Calculated properties

rhombohedral Ti4WC5 (R3m) by PBEsol => density of electronic states g(E) within roughly 0.2 eV on either side of the Fermi level 0.097 states/eV per atom
RuO2 (P42/mnm), -2% biaxial strain in the (001) plane by optB88-vdW => density of electronic states g(E) within roughly 0.2 eV on either side of the Fermi level 0.562 states/eV per atom, energy difference ΔE with respect to the unstrained lattice 11.45 meV atom⁻¹, average in-plane stress (tensile positive) -8.867 GPa